DFT results

## reaction NiCl2* → NiCl* + Cl* on Ni-terminated δ-Ni2Si(100) (axes b < a < c) precovered with 5.7 Cl per nm², supercell area of 1.05 nm²
RPBE//rev-vdW-DF2 results
remark: an adsorbed state may be short-lived; it may split as it lands; the saddle has no imaginary mode on a rigid slab
Ea from the adsorbed reactant: 0.80 eV

## elementary step CH3CH2OH* → CH3CHOH* + H* on EtCp-covered Rh(111) (1.9 EtCp nm⁻²), supercell area of 1.57 nm²
r2SCAN+rVV10//rev-vdW-DF2 results
remark: the same calculation in rev-vdW-DF2 missed its lab check on clean surfaces' barriers; the slab's lower magnetic state isn't used
Ea from the adsorbed reactant: 0.65 eV
Ea,rev (from separately adsorbed products): 0.84 eV

## the reaction MoH2Cp2* → MoH2(Cp)* + (Cp)* on Si-terminated tetragonal MoSi2(112) precovered with 6.1 Cl per nm², 1.65 nm² cell
r2SCAN+rVV10//rev-vdW-DF2 results
remark: the same calculation in rev-vdW-DF2 missed its lab check on clean surfaces' barriers; the surface itself rearranges; includes a transfer of charge that depends on the cell, and is probably overstated; the layer rearranges into a higher form than its reference, and a lower one may exist; the search may have missed a lower arrangement of the layer; may include a further rebuilding of the surface; DFT didn't follow the whole path
Ea from the adsorbed reactant: 2.78 eV

## surface reaction CH3CH2I_ads → C2H5_ads + I_ads on Ru(0001) with 2.9 × 10¹⁴ cm⁻² of preadsorbed CH2CHCH2, supercell area of 1.02 nm²
r2SCAN+rVV10//rev-vdW-DF2 results
remark: the same calculation in rev-vdW-DF2 missed its lab check on clean surfaces' barriers; the program warned about an electronic state
Ea from the adsorbed reactant: 0.08 eV
Ea,rev (from separately adsorbed products): 1.97 eV
ΔETS relative to the clean surface (gas-phase reference for both): 0.26 eV

## the reaction Ir(hfac)(CO)2* → Ir(hfac)(CO)* + CO* on Ir(211) precovered with 1.1 hfac per nm², 1.82 nm² cell, hfac: hexafluoroacetylacetonate
r2SCAN+rVV10//rev-vdW-DF2 results
remark: the same calculation in rev-vdW-DF2 missed its lab check on clean surfaces' barriers
Ea from the adsorbed reactant: 0.01 eV
TS energy vs. gas-phase reactant: -4.72 eV
ΔETS relative to the clean surface (gas-phase reference for both): 0.27 eV

## reaction Sc(Me-amd)Cp2* → ScCp2* + Me-amd* on Sc/Si-terminated ScSi(010) (axes c < a < b), Me-amd: N,N'-dimethylacetamidinate
optB88-vdW//rev-vdW-DF2 results
remark: the same calculation in rev-vdW-DF2 missed its lab check; an adsorbate's ring lies on the surface, and has nearly left its metal
Ea from the adsorbed reactant: 0.85 eV

## Si3H8* → SiH3SiH2* + SiH3* over NiSi(111) terminated by Ni and Si, Cl precoverage 6.9 nm⁻², supercell area of 1.16 nm²
r2SCAN+rVV10//rev-vdW-DF2 results
remark: the same calculation in rev-vdW-DF2 missed its lab check on clean surfaces' barriers; an adsorbed state may be short-lived
Ea from the adsorbed reactant: 2.03 eV

## Ni(CH2CHCH2)2* → Ni(CH2CHCH2)* + CH2CHCH2* over NiAl(110) terminated by Al and Ni, H precoverage 10.7 nm⁻², supercell area of 0.94 nm²
r2SCAN+rVV10//rev-vdW-DF2 results
remark: the same calculation in rev-vdW-DF2 missed its lab check on clean surfaces' barriers; the layer rearranges into a higher form than its reference, and a lower one may exist
Ea from the adsorbed reactant: 0.08 eV
TS energy vs. gas-phase reactant: -0.70 eV
ΔETS relative to the clean surface (gas-phase reference for both): 0.17 eV

## Ni(CH3N(CH3)CH2CHN(CH3)CH3)* → Ni* + CH3N(CH3)CH2CHN(CH3)CH3* on Ni(111)
rev-vdW-DF2 results
remark: this method missed its lab check
Ea from the adsorbed reactant: 0.94 eV

## reaction AlH(dmap)* → Al(dmap)* + H* on Al/Cu-terminated θ-CuAl2(101), dmap: 1-dimethylamino-2-propoxide
optB88-vdW//rev-vdW-DF2 results
remark: the same calculation in rev-vdW-DF2 missed its lab check
Ea from the adsorbed reactant: 0.49 eV

## dissociation step *CH2CH → *CH2 + *CH on the (100) facet of HfN terminated by both Hf and N
r2SCAN+rVV10//rev-vdW-DF2 results
remark: the same calculation in rev-vdW-DF2 missed its lab check
Ea from the adsorbed reactant: 1.88 eV

## reaction SiH3N(CH3)2* → N(CH3)2* + SiH3* on Si-terminated PtSi(011) (axes b < a < c) precovered with 6.3 Cl per nm², supercell area of 1.58 nm²
rev-vdW-DF2 results
remark: this method missed its lab check on clean surfaces' barriers; the surface itself rearranges
Ea from the adsorbed reactant: 1.17 eV
TS energy vs. gas-phase reactant: 0.81 eV

## CH3O(ads) → HCHO(ads) + H(ads) on Al/Cu-terminated η2-CuAl(001) in the b < c < a axis setting
r2SCAN+rVV10//rev-vdW-DF2 results
remark: the same calculation in rev-vdW-DF2 missed its lab check
Ea from the adsorbed reactant: 1.42 eV

## surface reaction CO(ad) → C(ad) + O(ad) on Mo(110) with coadsorbed iodine at 6.2 atoms/nm², supercell area of 1.12 nm²
RPBE//rev-vdW-DF2 results
remark: the barrier may be too high, as the path starts above the reactants' lowest state
Ea from the adsorbed reactant: 1.56 eV
Ea,rev (from separately adsorbed products): 2.50 eV
ΔETS relative to the clean surface (gas-phase reference for both): 0.87 eV

## the reaction SiH2I2* → SiH2I* + I* on Si-terminated MnP-type RhSi(011) (axes b < a < c) precovered with 8.8 Cl per nm², 1.58 nm² cell
optB88-vdW//rev-vdW-DF2 results
remark: the same calculation in rev-vdW-DF2 missed its lab check on clean surfaces' barriers; a lower path may have been missed
Ea from the adsorbed reactant: 0.83 eV
Ea,rev (from separately adsorbed products): 1.70 eV

## Si3H8* dissociation to SiH3SiHSiH3* + H* on the (110) face of Si-terminated Mo3Si carrying 3.7 PF3 per nm², supercell area of 1.35 nm²
RPBE//rev-vdW-DF2 results
remark: the layer rearranges into a higher form than its reference, and a lower one may exist; the barrier may be too high, as the path starts above the reactants' lowest state; the reactant is unbound in this method, so this means little
Ea from the adsorbed reactant: 0.90 eV

## *Co(CO)3(NO) decomposition to *Co(CO)2(NO) + *CO over the Si-terminated (111) facet of CoSi2 already covered by 8.1 Cl adatoms per nm², supercell area of 1.12 nm²
optB88-vdW//rev-vdW-DF2 results
remark: the same calculation in rev-vdW-DF2 missed its lab check on clean surfaces' barriers; the surface itself rearranges
Ea from the adsorbed reactant: 1.52 eV
TS energy vs. gas-phase reactant: 1.09 eV

## RuO2* dissociation to RuO* + O* on the RuAl(110) surface exposing both Al and Ru
optB88-vdW//rev-vdW-DF2 results
remark: the same calculation in rev-vdW-DF2 missed its lab check
Ea from the adsorbed reactant: 0.30 eV
TS energy vs. gas-phase reactant: -5.01 eV

## reaction AlH2(Cp)* → AlH(Cp)* + H* on Al-terminated D023-ZrAl3(110)
rev-vdW-DF2 results
remark: this method missed its lab check
Ea from the adsorbed reactant: 0.38 eV
TS energy vs. gas-phase reactant: -2.09 eV

## SiCl2F2* dissociation to SiCl2F* + F* on the Ti5Si3(0001) surface exposing both Si and Ti
RPBE//rev-vdW-DF2 results
remark: the program warned about an electronic state; the barrier may be too low, as DFT didn't follow the whole path; it probably has a faster way to split
Ea from the adsorbed reactant: 0.14 eV
TS energy vs. gas-phase reactant: -0.83 eV

## step SiH2I2* → SiH2I* + I* on EtCp-precovered CoSi(100) (Co/Si termination, 1.9 EtCp nm⁻²), supercell area of 1.56 nm²
optB88-vdW//rev-vdW-DF2 results
remark: the same calculation in rev-vdW-DF2 missed its lab check on clean surfaces' barriers; it may split as it lands; the barrier may be too low, as DFT didn't follow the whole path
Ea from the adsorbed reactant: 0.69 eV

## the reaction Ti(CH3)2(NH3)Cp2* → Ti(CH3)2Cp2* + NH3* on N/Ti-terminated TiN(100)
optB88-vdW//rev-vdW-DF2 results
remark: the same calculation in rev-vdW-DF2 missed its lab check
Ea from the adsorbed reactant: 0.68 eV

## the reaction TiF4* → TiF3* + F* on Al-terminated γ-TiAl(110) precovered with 8.8 CH3 per nm², 1.37 nm² cell
optB88-vdW//rev-vdW-DF2 results
remark: the same calculation in rev-vdW-DF2 missed its lab check on clean surfaces' barriers; the surface itself rearranges; the layer rearranges into a higher form than its reference, and a lower one may exist; the layer has a lower arrangement that the search missed; the barrier may be too high, as the path starts above the reactants' lowest state; the search may have missed a lower arrangement of the layer; may include a further rebuilding of the surface; the layer is metastable
Ea from the adsorbed reactant: 1.51 eV

## the reaction CH3* → CH2* + H* on Ru/Si-terminated CsCl-type RuSi(110) precovered with 8.2 CH3 per nm², 0.97 nm² cell
RPBE//rev-vdW-DF2 results
remark: the surface itself rearranges; the layer rearranges into a higher form than its reference, and a lower one may exist
Ea from the adsorbed reactant: 0.46 eV
Ea,rev (from separately adsorbed products): 0.46 eV
ΔETS relative to the clean surface (gas-phase reference for both): 0.81 eV